Calculated properties

Crystal  Space group  Case  Method  Remark  Result  experimental value
Zn2InGaO5  P63/mmc, no. 194  +3% biaxial strain in the (0001) plane  PBE  -  atomic volume 12.7 Å³ per atom  -
RuO2  P42/mnm, no. 136  -  MACE-MPA-0 (machine-learned potential)  -  E_form -1.17 eV atom⁻¹  formation enthalpy -305 kJ/mol
InAlPAs  Pmm2  -  PBE  -  atomic volume 25.1 Å³ per atom  -
YB12  Fm-3m, no. 225  -  PBE  doubtful  average DOS within approximately ±0.4 eV of the Fermi level 0.076 states/eV per atom  -
YPtBi  F-43m, no. 216  -4.5% biaxial strain in the (111) plane  LDA  without LO-TO splitting  top zone-centre optical mode 191 1/cm  -
CoNiO2  P2/m, no. 10  -1% biaxial strain in the (010) plane  CHGNet 0.3.0 (machine-learned potential)  doubtful  energy relative to the unstrained structure 0.937 meV per atom; average of the two in-plane principal stresses (tension taken as positive) -1.559 GPa  -
PrAuPb  P63/mmc, no. 194  -  PET-OMat-S (machine-learned potential)  -  E_form -0.59 eV atom⁻¹  -
SiC  Pmm2, no. 25  +2.4% biaxial strain in the (010) plane  TPSS  -  average DOS within approximately ±0.2 eV of the Fermi level 0.145 states/eV per atom  -
K2MgCrF7  Imma, no. 74  -  PBE+U  -  lattice constant a 7.563 Å; b-axis lattice constant 10.65 Å; c-axis lattice parameter 8.063 Å  -
WVC  Pna21, no. 33  -  PET-OMat-S (machine-learned potential)  without LO-TO splitting  top zone-centre optical mode 763 1/cm  -
Ag2BiAsS4  C2/m, no. 12  -  PET-OMat-S+D3(BJ) (machine-learned potential)  -  E_form -0.23 eV atom⁻¹  -
Fe2GaSb  P21, no. 4  -0.8% biaxial strain in the (001) plane  PBE  -  atomic volume 14.5 Å³ per atom  -